Crystal & Case & Functional & Remark & Result \\
\hline
Q³ α-cristobalite SiO2(101) surface (4.9 SiOH nm⁻²) & band of the Si-O stretch of OH bonded to Si (2 modes per cell) at the reacting site before the step Mg-O-H* + Hf(NMe2)4 → Mg-O-Hf(NMe2)3* + HNMe2 (earlier: MgCp2 binds at O-H and loses Cp as CpH, then H2O replaces the grafted group's Cp with OH, releasing CpH), computational cell 1.6 nm² in area & PBEsol & not checked against measurements; other bonds also changed, which the equation doesn't show & integrated IR absorption intensity per cell, polarised along the surface normal 120 km/mol \\
pristine W(110) & surface W atom (bonded to 10 W, and to F and S of the adsorbate; 0.1 Å above the adsorbate-free surface's top heavy atom) beside reacted SF4 (split into S (on W) and 4 × F (on W)), coverage 0.88 × 10¹⁴ cm⁻² & PBEsol ΔSCF on r2SCAN+rVV10 geometries & its lab check passed, but had no case like this; other products may be lower & E_B(W 4f7/2) (E_F = 0, calibrated to one experimental line) 31.62 eV; ΔBE(W 4f7/2) vs. the substrate peak 0.23 eV \\